- P42/nmc tetragonal ZrO2, Sr on 3.12% of cation sites, compensating O vacancies on 1.56% of O sites, epitaxially strained to the (111) plane of the polar phase at +2% biaxial strain, in its own lowest-energy orientation, single Zr31SrO63 SQS: LDA (remark: the same calculation in r2SCAN+rVV10 missed its lab check; the tetragonal cell is distorted, and is tetragonal only on average) average low-frequency dielectric constant at constant strain 30.8, strain-clamped static relative permittivity normal to the film, c axis at about 55° to the normal 26.6, minimum principal static dielectric constant (clamped, constant strain) 22.7, intermediate principal value of the clamped static dielectric tensor 31.1, largest principal static εr at constant strain 38.4
- perovskite SrHfO3 with 1 Mg for Hf and 2 Nb for Hf in 8 formula units, lowest arrangement found, stress-free, space group P-1, pseudocubic axes a ≤ b ≤ c, single domain at 0 K and fixed strain: r2SCAN+rVV10 with PBEsol's Born charges and ε∞ (remark: this method missed its lab check) orientationally averaged static dielectric constant 35.2, static dielectric constant along a 37.3, static κ along the b axis 34.9, static εr along c 33.2
- monoclinic (P21/c) ZrO2 with Y on 12.5% of the cation sites and compensating vacancies on 3.12% of the O sites, with the dopants filling adjacent cation planes in turn, normal to the polar phase's a axis, fully relaxed Zr28Y4O62 supercell: r²SCAN average low-frequency dielectric constant at constant strain 19.5, ⟨ε∞⟩ 4.67, minimum principal static dielectric constant (clamped, constant strain) 16.4, intermediate principal value of the clamped static dielectric tensor 20.3, largest principal static εr at constant strain 21.7
- anatase TiO2 with 1 Hf for Ti in 8 formula units, stress-free, space group P-42m, the ideal anatase cell's axes a ≤ b, single domain at 0 K and fixed strain: PBEsol (remark: the same calculation in r2SCAN+rVV10 missed its lab check) orientationally averaged static dielectric constant 65.8, static dielectric constant along a 85.3, static κ along the b axis 85.3, static εr along c 26.6
- Pca2₁ ZrO2 with 3.12% Ba on cation sites, compensated by vacancies on 1.56% of O sites, (001) film, -1% biaxial strain, one Zr31BaO63 SQS: LDA (remark: not checked against measurements) average low-frequency dielectric constant at constant strain 24.1, static dielectric constant perpendicular to the film plane at constant strain 26.5, ⟨ε∞⟩ 5.47, εaa(0) at fixed strain, a being the long axis 20.9, ε22^S (static) 25.0, low-frequency dielectric constant along [001], the polar axis, at constant strain 26.5
- monoclinic (P21/c) Hf0.5Zr0.5O2 with Sc on 6.25% of the cation sites and compensating vacancies on 1.56% of the O sites, clamped to the polar phase's (111) plane at -2% biaxial strain, in its own lowest orientation, one quasi-random Hf15Zr15Sc2O63 cell: r²SCAN (remark: not checked against measurements; the monoclinic phase is strongly distorted) average low-frequency dielectric constant at constant strain 21.6, low-frequency clamped dielectric constant normal to the film, long axis at about 55° and twofold axis at about 55° to the normal, normal within its acute angle 21.4, ⟨ε∞⟩ 4.67, minimum principal static dielectric constant (clamped, constant strain) 16.3, intermediate principal value of the clamped static dielectric tensor 21.3, largest principal static εr at constant strain 27.2
- P42/nmc tetragonal ZrO2, La on 12.5% of cation sites, compensating O vacancies on 3.12% of O sites, epitaxially strained to the (111) plane of the polar phase at 0% biaxial strain, in its own lowest-energy orientation, single Zr28La4O62 SQS: r2SCAN+rVV10 (remark: this method missed its lab check; the tetragonal cell is distorted, and is tetragonal only on average) average low-frequency dielectric constant at constant strain 40.7, strain-clamped static relative permittivity normal to the film, c axis at about 55° to the normal 35.7, minimum principal static dielectric constant (clamped, constant strain) 25.0, intermediate principal value of the clamped static dielectric tensor 41.7, largest principal static εr at constant strain 55.5
- O-deficient, Ba-doped monoclinic Hf0.25Zr0.75O2 (P21/c), 6.25% of cation sites holding Ba and 3.12% of O sites empty for charge neutrality, stress-free, Zr23Hf7Ba2O62 SQS supercell, one configuration: HSE06 average low-frequency dielectric constant at constant strain 19.6, minimum principal static dielectric constant (clamped, constant strain) 16.7, intermediate principal value of the clamped static dielectric tensor 21.0, largest principal static εr at constant strain 21.1
- rutile-phase TiO2 containing 1 Sc and 1 Sb in place of Ti atoms per 8 formula units, lowest arrangement found, stress-free, space group C2/m, the ideal rutile cell's axes a ≤ b, single domain at 0 K and fixed strain: PBEsol (remark: the same calculation in r2SCAN+rVV10 missed its lab check; undoped rutile TiO2 comes out much too soft) orientationally averaged static dielectric constant 137, static dielectric constant along a 76.5, static κ along the b axis 76.5, static εr along c 259
- O-deficient, Mg-doped monoclinic HfO2 (P21/c), 3.12% of cation sites holding Mg and 1.56% of O sites empty for charge neutrality, epitaxially strained to the (111) plane of the polar phase at -3% biaxial strain, in its own lowest-energy orientation, single Hf31MgO63 SQS: r2SCAN+rVV10 (remark: not checked against measurements; the monoclinic phase is strongly distorted) average low-frequency dielectric constant at constant strain 19.7, low-frequency clamped dielectric constant normal to the film, long axis at about 55° and twofold axis at about 55° to the normal, normal within its acute angle 19.3, ⟨ε∞⟩ 4.52, minimum principal static dielectric constant (clamped, constant strain) 15.1, intermediate principal value of the clamped static dielectric tensor 19.0, largest principal static εr at constant strain 25.1
- tetragonal (P42/nmc) ZrO2 co-doped with 3.12 at.% Sr and 3.12 at.% W (cation basis), stress-free, Zr30SrWO64 SQS supercell, one configuration: r²SCAN (remark: the same calculation in r2SCAN+rVV10 missed its lab check; functionals disagree widely) average low-frequency dielectric constant at constant strain 64.3, minimum principal static dielectric constant (clamped, constant strain) 19.9, intermediate principal value of the clamped static dielectric tensor 68.7, largest principal static εr at constant strain 104.4
- tetragonal (P42/nmc) HfO2 with Ce on 12.5% of the cation sites, stress-free, one quasi-random Hf28Ce4O64 cell: r²SCAN (remark: the same calculation in r2SCAN+rVV10 missed its lab check; the tetragonal cell is distorted, and is tetragonal only on average) average low-frequency dielectric constant at constant strain 27.4, minimum principal static dielectric constant (clamped, constant strain) 24.5, intermediate principal value of the clamped static dielectric tensor 28.2, largest principal static εr at constant strain 29.5
- Pca2₁ HfO2 with 9.38% Mn on cation sites, compensated by vacancies on 4.69% of O sites, stress-free, Hf29Mn3O61 SQS supercell, one configuration: PBEsol (remark: the polar phase is strongly distorted; linear only in small fields) average low-frequency dielectric constant at constant strain 30.0, εaa(0) at fixed strain, a being the long axis 23.2, ε22^S (static) 27.0, low-frequency dielectric constant along [001], the polar axis, at constant strain 39.9
- perovskite SrTiO3 with 1 Y for Ti and 1 Nb for Ti in 8 formula units, lowest arrangement found, stress-free, space group P1, pseudocubic axes a ≤ b ≤ c, single domain at 0 K and fixed strain: PBEsol (remark: the same calculation in r2SCAN+rVV10 missed its lab check; the cell is polar, so this may be a frozen ferroelectric's response; omits the quantum motion that keeps real SrTiO3 non-polar) orientationally averaged static dielectric constant 53.2, static dielectric constant along a 58.4, static κ along the b axis 56.2, static εr along c 44.9
- O-deficient, Ca-doped monoclinic HfO2 (P21/c), 6.25% of cation sites holding Ca and 3.12% of O sites empty for charge neutrality, epitaxially strained to the (001) plane of the polar phase at +2% biaxial strain, in its own lowest-energy orientation, single Hf30Ca2O62 SQS: LDA (remark: not checked against measurements) average low-frequency dielectric constant at constant strain 16.9, clamped static ε⊥ with the long axis and the twofold axis in-plane 18.9, ⟨ε∞⟩ 4.83, minimum principal static dielectric constant (clamped, constant strain) 14.6, intermediate principal value of the clamped static dielectric tensor 17.2, largest principal static εr at constant strain 19.0
- rutile-phase TiO2 containing 1 Ca and 2 Ta in place of Ti atoms per 16 formula units, stress-free P1 phase, most stable arrangement tested, ideal rutile frame with a ≤ b, single-domain state at fixed strain and 0 K: LDA (remark: the same calculation in r2SCAN+rVV10 missed its lab check; the rutile cell can't hold a distortion that may lower it; functionals disagree on how polar it is; the cell is polar, so this may be a frozen ferroelectric's response; undoped rutile TiO2 comes out much too soft) orientationally averaged static dielectric constant 275, static dielectric constant along a 282, static κ along the b axis 256, static εr along c 285